When a slab model of the (010) surface of VRh5 (about 11 Å thick, with Pd for the outermost Rh) is calculated with DFT-LDA, the work function is 5.10 eV.
We ran SCAN+rVV10 on a (11-20)-oriented surface of PtNi2Si4 (R-3m) (3.7 Å film) and found that its work function is 5.19 eV.
We ran DFT (PBEsol) on a (010)-oriented surface of MoRu3Ni2 (Amm2) (4.0 Å film) and found that its work function is 4.50 eV.
We ran HSE06 hybrid DFT on a (11-20)-oriented surface of Cs2TcF6 (P-3m1) (9.3 Å film) and found that its work function is 4.63 eV.
We ran DFT (PBEsol) on a (010)-oriented surface of CsRbAuP (Ama2) (11.4 Å film) and found that its work function is 2.08 eV.
We ran DFT (PBEsol) on a (100)-oriented surface of La4RuAu (C2/c) (8.3 Å film) and found that its work function is 2.57 eV.
When a (10-10)-oriented surface of Mg2RhSi (P63/mmc) (7.2 Å film) is calculated with HISS, the work function is 3.73 eV.
When a (10-10) film of CaAuSb (about 8 Å thick, with Hg for the outermost Au) is calculated with HSE06 hybrid DFT (remark: doubtful: this k-mesh is coarse for a metal), the work function is 4.56 eV.